| crystal | case | theory | remark | outward kinetic energy left to the Ga once it has escaped (estimated after a recoil of 14.85 eV) [eV] | outward kinetic energy left to the Ga once it has escaped (estimated after a recoil of 17.04 eV) [eV] |
|---|---|---|---|---|---|
| bare non-crystalline InGaZnO₄ | recoil ejection of Ga from the surface, primary knock-on atom Ga, 1.28 Å deeper than the outermost atom, 4 Ga–O bonds to the slab, directed along the normal toward vacuum, 1.16 nm² cell, 0 K | r2SCAN molecular dynamics | not checked against measurements; a learned potential made the glass | 0.31 | 3.17 |